Within r²SCAN+rVV10, monoclinic (P21/c) Hf<sub>0.5</sub>Zr<sub>0.5</sub>O<sub>2</sub> where Y and Ce occupy 6.25% and 3.12% of the cation sites and compensating vacancies occupy 1.56% of the O sites (stress-free, one quasi-random Zr15Hf14Y2CeO63 cell) is found to have a shortest edge of the pseudocubic cell of 5.160 Å, a middle edge of the pseudocubic cell of 5.220 Å and a longest edge of the pseudocubic cell of 5.317 Å.

monoclinic P21/c HfO<sub>2</sub> with 6.25% Al substitution on the cation sublattice and, on the O sublattice, 1.56% charge-compensating plus 3.12% uncompensated vacancies (stress-free, one quasi-random Hf30Al2O61 cell) was studied in r2SCAN meta-GGA (remark: not checked against measurements), where its shortest edge of the pseudocubic cell equals 5.110 Å, its middle edge of the pseudocubic cell equals 5.138 Å and its longest edge of the pseudocubic cell equals 5.278 Å.

Within DFT (PBEsol), Gd-Ta co-doped m-Hf<sub>0.5</sub>Zr<sub>0.5</sub>O<sub>2</sub> (P21/c), 12.5 cat% Gd and 12.5 cat% Ta (stress-free, one quasi-random Hf12Zr12Gd4Ta4O64 cell) (remark: not checked against measurements) is found to have a shortest edge of the pseudocubic cell of 5.133 Å, a middle edge of the pseudocubic cell of 5.228 Å and a longest edge of the pseudocubic cell of 5.295 Å.

charge-compensated Cd-doped tetragonal ZrO<sub>2</sub> (P42/nmc) with Cd on 6.25% of cation sites and vacancies on 3.12% of O sites (stress-free, one quasi-random Zr30Cd2O62 cell) was studied in DFT-LDA (remark: not checked against measurements), where its shortest edge of the pseudocubic cell equals 5.043 Å, its middle edge of the pseudocubic cell equals 5.049 Å and its longest edge of the pseudocubic cell equals 5.098 Å.

Within DFT (PBEsol), charge-compensated Pb-doped tetragonal Hf<sub>0.5</sub>Zr<sub>0.5</sub>O<sub>2</sub> (P42/nmc) with Pb on 3.12% of cation sites and vacancies on 1.56% of O sites (stress-free, one quasi-random Zr16Hf15PbO63 cell) (remark: not checked against measurements; the tetragonal cell has distorted in this method) is found to have a shortest edge of the pseudocubic cell of 5.080 Å, a middle edge of the pseudocubic cell of 5.091 Å and a longest edge of the pseudocubic cell of 5.189 Å.

monoclinic (P21/c) Hf0.5Zr0.5O2 with Y on 6.25% of the cation sites and Ta on 6.25% of the cation sites (stress-free, one quasi-random Hf14Zr14Y2Ta2O64 cell) was studied in HSE06 hybrid DFT (remark: not checked against measurements), where its shortest edge of the pseudocubic cell equals 5.148 Å, its middle edge of the pseudocubic cell equals 5.191 Å and its longest edge of the pseudocubic cell equals 5.321 Å.

Within DFT-LDA, HfO<sub>2</sub> + 18.8 at.% Yb (cation basis), orthorhombic Pbca, antipolar, with 4.69% of O sites empty to balance the dopant charge (stress-free, one quasi-random Hf26Yb6O61 cell) (remark: not checked against measurements; the antipolar phase is strongly distorted) is found to have a shortest edge of the pseudocubic cell of 5.023 Å, a middle edge of the pseudocubic cell of 5.061 Å and a longest edge of the pseudocubic cell of 5.143 Å.

Within HSE06 hybrid DFT, tetragonal (P42/nmc) ZrO2 with Sr on 6.25% of the cation sites and compensating vacancies on 3.12% of the O sites, with the dopants filling adjacent cation planes in turn, normal to the polar phase's c axis (stress-free, Zr30Sr2O62 cell) (remark: not checked against measurements; the tetragonal cell is distorted, and is tetragonal only on average) is found to have a shortest edge of the pseudocubic cell of 5.125 Å, a middle edge of the pseudocubic cell of 5.143 Å and a longest edge of the pseudocubic cell of 5.176 Å.

HfO<sub>2</sub>:Al (12.5 cat%) in the monoclinic P21/c phase with compensating V_O on 3.12% of sites (clamped to the polar phase's (111) plane at 0% biaxial strain, in its own lowest orientation, one quasi-random Hf28Al4O62 cell) was studied in r²SCAN+rVV10 (remark: not checked against measurements), where its shortest edge of the pseudocubic cell equals 5.035 Å, its middle edge of the pseudocubic cell equals 5.112 Å and its longest edge of the pseudocubic cell equals 5.361 Å.

Hf<sub>0.5</sub>Zr<sub>0.5</sub>O<sub>2</sub> in the tetragonal P42/nmc phase (clamped to the polar phase's (101) plane at -2% biaxial strain, in its own lowest orientation, one quasi-random Hf16Zr16O64 cell) was studied in DFT (PBEsol) (remark: not checked against measurements), where its shortest edge of the pseudocubic cell equals 4.934 Å, its middle edge of the pseudocubic cell equals 5.083 Å and its longest edge of the pseudocubic cell equals 5.191 Å.

polar orthorhombic (Pca21) ZrO2 with Ce on 6.25% of the cation sites (clamped to the polar phase's (111) plane at -3% biaxial strain, in its own lowest orientation, one quasi-random Zr30Ce2O64 cell) was studied in DFT (PBEsol) (remark: not checked against measurements), where its shortest edge of the pseudocubic cell equals 5.040 Å, its middle edge of the pseudocubic cell equals 5.060 Å and its longest edge of the pseudocubic cell equals 5.199 Å.

tetragonal (P42/nmc) Hf0.5Zr0.5O2 with Si on 6.25% of the cation sites (clamped to the polar phase's (111) plane at -3% biaxial strain, in its own lowest orientation, one quasi-random Hf15Zr15Si2O64 cell) was studied in DFT (PBEsol) (remark: not checked against measurements; the tetragonal cell is distorted, and is tetragonal only on average), where its shortest edge of the pseudocubic cell equals 5.040 Å, its middle edge of the pseudocubic cell equals 5.091 Å and its longest edge of the pseudocubic cell equals 5.221 Å.

Within r²SCAN+rVV10, HfO<sub>2</sub> (Pbcn, SG 60) with germanium at 18.8% of cation sites (stress-free, one quasi-random Hf26Ge6O64 cell) (remark: not checked against measurements) is found to have a shortest edge of the pseudocubic cell of 4.832 Å, a middle edge of the pseudocubic cell of 5.100 Å and a longest edge of the pseudocubic cell of 5.585 Å.

Within DFT-LDA, HfO<sub>2</sub>:Ca (3.12 cat%) in the monoclinic P21/c phase with compensating V_O on 1.56% of sites (clamped to the polar phase's (001) plane at 0% biaxial strain, in its own lowest orientation, one quasi-random Hf31CaO63 cell) (remark: not checked against measurements) is found to have a shortest edge of the pseudocubic cell of 4.981 Å, a middle edge of the pseudocubic cell of 5.185 Å and a longest edge of the pseudocubic cell of 5.225 Å.

ZrO<sub>2</sub> + 3.12 at.% Mg (cation basis), orthorhombic Pbca, antipolar, with 1.56% of O sites empty to balance the dopant charge (clamped to the polar phase's (001) plane at +2% biaxial strain, in its own lowest orientation, one quasi-random Zr31MgO63 cell) was studied in DFT (PBEsol) (remark: not checked against measurements), where its shortest edge of the pseudocubic cell equals 4.944 Å, its middle edge of the pseudocubic cell equals 5.150 Å and its longest edge of the pseudocubic cell equals 5.353 Å.

monoclinic HfO<sub>2</sub>, space group P21/c, with Ti substituted on 6.25% of the cation sublattice (clamped to the polar phase's (001) plane at +3% biaxial strain, in its own lowest orientation, one quasi-random Hf30Ti2O64 cell) was studied in r2SCAN meta-GGA (remark: not checked against measurements), where its shortest edge of the pseudocubic cell equals 5.071 Å, its middle edge of the pseudocubic cell equals 5.161 Å and its longest edge of the pseudocubic cell equals 5.399 Å.

the tetragonal P42/nmc phase of Hf<sub>0.75</sub>Zr<sub>0.25</sub>O<sub>2</sub> with 4.69% of the O sublattice left vacant without charge compensation (stress-free, one quasi-random Hf24Zr8O61 cell) was studied in r2SCAN meta-GGA (remark: not checked against measurements), where its shortest edge of the pseudocubic cell equals 5.068 Å, its middle edge of the pseudocubic cell equals 5.074 Å and its longest edge of the pseudocubic cell equals 5.197 Å.

Within DFT (PBEsol), ZrO<sub>2</sub>:La (12.5 cat%) in the monoclinic P21/c phase with compensating V_O on 3.12% of sites (clamped to the polar phase's (001) plane at +2% biaxial strain, in its own lowest orientation, one quasi-random Zr28La4O62 cell) (remark: not checked against measurements) is found to have a shortest edge of the pseudocubic cell of 5.219 Å, a middle edge of the pseudocubic cell of 5.230 Å and a longest edge of the pseudocubic cell of 5.362 Å.

tetragonal (P42/nmc) HfO2 with Lu on 12.5% of the cation sites and compensating vacancies on 3.12% of the O sites (stress-free, one quasi-random Hf28Lu4O62 cell) was studied in DFT (PBEsol) (remark: not checked against measurements), where its shortest edge of the pseudocubic cell equals 5.076 Å, its middle edge of the pseudocubic cell equals 5.080 Å and its longest edge of the pseudocubic cell equals 5.121 Å.

Within r2SCAN meta-GGA, tetragonal (P42/nmc) Hf<sub>0.5</sub>Zr<sub>0.5</sub>O<sub>2</sub> co-doped with Gd on 12.5% and Ce on 6.25% of the cation sites, with compensating vacancies on 3.12% of the O sites (stress-free, one quasi-random Hf13Zr13Gd4Ce2O62 cell) (remark: not checked against measurements; the tetragonal cell is distorted, and is tetragonal only on average; nearer to cubic than to tetragonal) is found to have a shortest edge of the pseudocubic cell of 5.156 Å, a middle edge of the pseudocubic cell of 5.175 Å and a longest edge of the pseudocubic cell of 5.178 Å.

Within r²SCAN+rVV10, tetragonal (P42/nmc) HfO2 with N on 3.12% of the anion sites and F on 3.12% of the anion sites (stress-free, Hf32O60N2F2 cell) (remark: not checked against measurements; the tetragonal cell is distorted, and is tetragonal only on average) is found to have a shortest edge of the pseudocubic cell of 5.055 Å, a middle edge of the pseudocubic cell of 5.083 Å and a longest edge of the pseudocubic cell of 5.188 Å.

polar orthorhombic (Pca21) Hf0.5Zr0.5O2 with Sc on 6.25% of the cation sites and compensating vacancies on 1.56% of the O sites (clamped to the polar phase's (111) plane at +1% biaxial strain, in its own lowest orientation, one quasi-random Hf15Zr15Sc2O63 cell) was studied in DFT (PBEsol) (remark: not checked against measurements), where its shortest edge of the pseudocubic cell equals 5.050 Å, its middle edge of the pseudocubic cell equals 5.090 Å and its longest edge of the pseudocubic cell equals 5.252 Å.

Within DFT (PBEsol), monoclinic (P21/c) Hf0.5Zr0.5O2 with Ge on 9.38% of the cation sites (stress-free, one quasi-random Zr15Hf14Ge3O64 cell) (remark: not checked against measurements) is found to have a shortest edge of the pseudocubic cell of 5.089 Å, a middle edge of the pseudocubic cell of 5.121 Å and a longest edge of the pseudocubic cell of 5.332 Å.

Within r2SCAN meta-GGA, P42/nmc Hf<sub>0.5</sub>Zr<sub>0.5</sub>O<sub>2</sub> containing 12.5 cation% P and compensating cation vacancies on 3.12% of the cation sites (stress-free, one quasi-random Zr14Hf13P4O64 cell) (remark: not checked against measurements; the tetragonal cell is distorted, and is tetragonal only on average) is found to have a shortest edge of the pseudocubic cell of 5.038 Å, a middle edge of the pseudocubic cell of 5.039 Å and a longest edge of the pseudocubic cell of 5.311 Å.

Within r2SCAN meta-GGA, HfO<sub>2</sub> + 9.38 at.% Co (cation basis), orthorhombic Pbca, antipolar, with 4.69% of O sites empty to balance the dopant charge (stress-free, one quasi-random Hf29Co3O61 cell) (remark: not checked against measurements) is found to have a shortest edge of the pseudocubic cell of 5.021 Å, a middle edge of the pseudocubic cell of 5.081 Å and a longest edge of the pseudocubic cell of 5.178 Å.

P21/c Hf<sub>0.5</sub>Zr<sub>0.5</sub>O<sub>2</sub> co-doped with 6.25% Nb on the cation sublattice and 3.12% N on the anion sublattice (stress-free, one quasi-random Hf15Zr15Nb2O62N2 cell) was studied in HSE06 hybrid DFT (remark: not checked against measurements), where its shortest edge of the pseudocubic cell equals 5.129 Å, its middle edge of the pseudocubic cell equals 5.172 Å and its longest edge of the pseudocubic cell equals 5.314 Å.

polar orthorhombic (Pca21) ZrO2 with Ti on 6.25% of the cation sites (clamped to the polar phase's (001) plane at 0% biaxial strain, in its own lowest orientation, one quasi-random Zr30Ti2O64 cell) was studied in r2SCAN meta-GGA (remark: not checked against measurements), where its shortest edge of the pseudocubic cell equals 5.053 Å, its middle edge of the pseudocubic cell equals 5.085 Å and its longest edge of the pseudocubic cell equals 5.288 Å.

tellurium-doped Hf<sub>0.5</sub>Zr<sub>0.5</sub>O<sub>2</sub>, antipolar orthorhombic phase (Pbca), dopant concentration 3.12% of cation sites (stress-free, one quasi-random Zr16Hf15TeO64 cell) was studied in DFT-LDA (remark: not checked against measurements), where its shortest edge of the pseudocubic cell equals 4.977 Å, its middle edge of the pseudocubic cell equals 5.026 Å and its longest edge of the pseudocubic cell equals 5.201 Å.

monoclinic (P21/c) HfO2 with Y on 12.5% of the cation sites and compensating vacancies on 3.12% of the O sites, with the dopants clustered on neighbouring sites (stress-free, Hf28Y4O62 cell) was studied in DFT (PBEsol) (remark: not checked against measurements), where its shortest edge of the pseudocubic cell equals 5.152 Å, its middle edge of the pseudocubic cell equals 5.190 Å and its longest edge of the pseudocubic cell equals 5.308 Å.

orthorhombic antipolar ZrO<sub>2</sub> (space group No. 61, Pbca) containing gallium on 12.5% and tantalum on 12.5% of its cation sites (stress-free, one quasi-random Zr24Ga4Ta4O64 cell) was studied in DFT-LDA (remark: not checked against measurements), where its shortest edge of the pseudocubic cell equals 4.935 Å, its middle edge of the pseudocubic cell equals 4.988 Å and its longest edge of the pseudocubic cell equals 5.154 Å.

Within DFT (PBEsol), HfO<sub>2</sub> (Pbcn, SG 60) with tin at 6.25% of cation sites (stress-free, one quasi-random Hf30Sn2O64 cell) (remark: not checked against measurements) is found to have a shortest edge of the pseudocubic cell of 4.901 Å, a middle edge of the pseudocubic cell of 5.200 Å and a longest edge of the pseudocubic cell of 5.714 Å.

Within DFT-LDA, antipolar orthorhombic (Pbca) ZrO2 with Sc on 12.5% of the cation sites and Ta on 12.5% of the cation sites (stress-free, one quasi-random Zr24Sc4Ta4O64 cell) (remark: not checked against measurements) is found to have a shortest edge of the pseudocubic cell of 4.953 Å, a middle edge of the pseudocubic cell of 5.005 Å and a longest edge of the pseudocubic cell of 5.180 Å.